First-principles data

Within r2SCAN, an O atom (bonded to 2 In, 1 Ga and 1 Zn; 3.56 Å from the defect) at interstitial H (charge -1; as a hydroxyl; nearest metals Zn at 2.4 Å, In at 2.7 Å, In at 2.8 Å, Zn at 2.9 Å and In at 2.9 Å) in reduced-density amorphous InGaZnO4 (ρ = 4.75 g cm⁻³) (remark: such values missed their lab check; a learned potential made the glass; metals trap two of the electrons, and in HSE06 such forms are almost never as stable as charge +1; includes a lasting rearrangement of the glass) is found to have a ¹⁷O quadrupole coupling C_Q (eQV_zz/h) of 4.08 MHz and a quadrupolar asymmetry of 0.60.
Within PBEsol ΔSCF on r²SCAN+rVV10 geometries, a Mo atom (in C6H18MoN3; bonded to 3 N, and to 3 O of the surface) of reacted Mo(NMe2)4 (split into C6H18MoN3 (on O) and C2H6N (on Si)) on dried non-crystalline SiO2 with strained, surface-exposed Si and free OH at an areal density of 1.4 nm⁻² (surface concentration Γ = 0.69 nm⁻²) (remark: its lab check passed, but had no case like this; one small patch, and a learned potential made the glass; the surface is metastable, as it has a lower form; its calibration, in a metal, may not carry over; other products may be lower; less sure for a transition metal in a compound) is found to have a Mo 3d5/2 core-electron binding energy (CEBE) from the adsorbate-free substrate's vacuum level on a scale anchored to one measured line of 233.98 eV.